Calculated properties

formula  system  functional  remark  stable charge across the gap of amorphous In2O3 [e]
V_O defect in the interface region of a-HfO2 on a-In2O3  mixed Hf/In coordination (2 Hf, 2 In), 0.7 Å inside a-HfO2 from interface 2  DFT-r2SCAN  one site in one model; shallow levels aren't counted; a nearby site is lower; a lower state of another sort isn't counted; a lower structure may be missing  2